First-principles data

Compound & Space group & Case & Theory & Remark & Result \\
\hline
orthorhombic thallium lead iodide & Cmcm & - & r2SCAN+rVV10 & - & E$_{f}$ -0.7 eV per atom \\
orthorhombic RbAlSO$_{5}$H$_{2}$ & Ama2 & - & r2SCAN, static, by perturbation theory & - & static powder d$_{eff}$ 0.25 pm/V; largest zero-frequency second-harmonic coefficient d for co-polarized fields 0.55 pm/V \\
rhombohedral sodium hexafluoroarsenate & R3 & - & r2SCAN meta-GGA & - & ion-clamped dielectric constant 1.75; minimum optical phonon frequency at q = 0 70 1/cm; highest Γ-point phonon frequency including LO–TO splitting 744 1/cm \\
orthorhombic UBaNa$_{2}$OS$_{4}$ & Imm2 & - & r2SCAN meta-GGA & - & volume per atom 25 Å^3/atom \\
Cs4HgC16 & P-3m1 & - & DFT (PBEsol) & - & calculated E$_{g}$ 0.0 eV \\
monoclinic LuH$_{6}$P$_{3}$O$_{6}$ & C2/m & - & HSE06 hybrid DFT & - & calculated E$_{g}$ 6.7 eV \\
orthorhombic FeZrSi & Pnma & - & r2SCAN meta-GGA & - & E$_{f}$ -0.7 eV per atom \\
cubic TmSm & Fd-3m & - & PBEsol, Reuss's bound at 300 K & - & PBEsol Reuss bulk modulus K$_{R}$ at 300 K 41 GPa \\
monoclinic Fe$_{2}$YH & C2/m & - & r2SCAN meta-GGA & - & volume per atom 13 Å^3/atom \\
tetragonal Ti$_{3}$MgON$_{3}$ & P4/mmm & - & DFT (PBEsol) & - & phonon contribution to the resistivity at T = 300 K along the best-conducting axis 15.28 micro-ohm cm; resistivity anisotropy ρ$_{max}$/ρ$_{min}$ 50.94; 300 K nanowire resistivity for a square cross section 8 nm on a side 21.8 micro-ohm cm \\
hexagonal AuCo$_{2}$NaO$_{4}$ & P-6m2 & temperature: 300 & Boltzmann equation in r2SCAN+U & - & orientation-averaged phonon thermal conductivity at 300 K from r²SCAN Boltzmann transport calculations 38.01 W/(m K) \\
B1 magnesium selenide & - & - & a calculation of effective masses (r2SCAN on HSE06's structure, without spin-orbit coupling) & - & average hole effective mass (r2SCAN) 0.83 m_0; electron DOS mass 0.66 m_0; electron effective mass in the lightest direction 0.31 m_0; m*$_{e}$ along the heaviest axis 0.31 m_0; CB to CB+1 separation ΔE at the CBM k-point 2.06 eV; valence-band DOS effective mass 3.61 m_0 \\
cubic PtPdSc$_{2}$ & Fm-3m & - & r2SCAN, for the best-conducting or the mean polarisation & above a zero of ε1 at 2.58 eV that is too damped to count & energy of the lowest-lying plasmon mode for the most conducting or the mean polarization 11.01 eV \\
triclinic Ga$_{2}$MgTe$_{2}$Se$_{2}$ & P1 & - & r2SCAN+rVV10 & - & magnetization M 0.0 μ_B/atom \\
rhombohedral SnCaF$_{6}$ & R-3 & - & r2SCAN+rVV10 & - & magnetization M 0.0 μ_B/atom \\
rhombohedral Pb$_{2}$SrNa$_{2}$Te$_{4}$ & R-3m & - & DD-r2SCANH with spin-orbit coupling & - & calculated E$_{g}$ 1.7 eV \\